Simulation summary

C₁₀H₁₅N₃O₈ in P1 / TASK / calculated E_gap 5.3 eV
Fe₆PtPd intermetallic in C2/m, ordered P4/mmm structure / DFT-HSE06 / calculated E_gap 0.0 eV